DFT results

When the (10-10) surface of HfS2 [P-3m1] (1T polytype, 15.7 Å slab, with a stepped cut in a cell of 3.63 × 11.75 Å) is calculated with r2SCAN+rVV10 (remark: may depend on the slab's thickness; may be a surface state), the ionisation potential (vacuum level minus highest occupied level) is 7.05 eV.